Simulation summary

| formula | symmetry | case | theory | remark | average DOS within approximately ±0.2 eV of the Fermi level [states/eV per atom] |
|---|---|---|---|---|---|
| Ca3Ga2Ge4 | C2/m | (010) surface, 8.2 Å film | r2SCAN+SOC | doubtful: the cells may differ in a second way, such as a distortion that only some of them made, so their differences needn't come from the stated change | 0.239 |